InGaZnO4 (amorphous, low density, 5.53 g/cm³), O atom (bonded to 2 In and 2 Zn; 2.81 Å from the defect) at an O vacancy holding one H (charge -1; as H on metal; the missing O was bonded to 1 Ga and 2 Zn; nearest metals Ga at 1.8 Å, Zn at 2.1 Å, Zn at 2.6 Å, In at 2.9 Å and Ga at 3.1 Å) | HSE06 on r2SCAN geometries (remark: such values missed their lab check; a learned potential made the glass; the structure isn't a minimum in HSE06; it may ionize in a larger cell; metals trap two of the electrons, and in HSE06 such forms are almost never as stable as charge +1; includes a lasting rearrangement of the glass) | ¹⁷O quadrupolar coupling constant C_Q: -2.12 MHz